DFT results

Mo1 Sn1 Ti2 (space group P4/mmm) by r2SCAN => CIE 1976 lightness 79, CIELAB a* (+ red, − green) 1, CIELAB yellow-blue coordinate b* -1, C* 1
Mg1 Pd1 Rh1 Ti1 (space group F4̄3m) by r2SCAN => CIE 1976 lightness 75, CIELAB a* (+ red, − green) -1, CIELAB yellow-blue coordinate b* 1, C* 1